DFT results

## Ta8Co3NiAl12 (R-3m), at 5 GPa
PET-OMat-S (machine-learned potential) results
volume: 14 Å³/atom

## Ag3Au3O4 (R-3m)
MACE-MPA-0 (machine-learned potential) results
volume: 17 Å³/atom

## AuFe2CrN (P4/mmm)
PET-OMat-S (machine-learned potential) results
volume: 12 Å³/atom

## ordered HgSnS1.5Te0.5 (Cm)
SevenNet-0 (machine-learned potential) results
volume: 27 Å³/atom